Calculated properties

gaseous Fe(iPr-amd)2, name: bis(N,N'-diisopropylacetamidinato)iron by B2GP-PLYP-D3(BJ)//ωB97X-D3(BJ) → triplet–quintet electronic energy gap, E(triplet) − E(quintet) 0.77 eV